Calculated properties

CmSF (space group No. 129) by r2SCAN shifted to the HSE06 gap => long-wavelength refractive index 2.40, ε_inf 5.78, RI at 589 nm 2.53, long-wavelength Δn 0.183, optical birefringence at 589 nm 0.237, direct-transition absorption onset at α = 1 × 10⁴ cm⁻¹ 3.04 eV